Calculations on Ta$_2$O$_5$ (space group Cmmm) (sheared by +3% between the [010] and [100] axes) with LDA (remark: doubtful) yield a conduction-band effective mass of 0.43 m_e.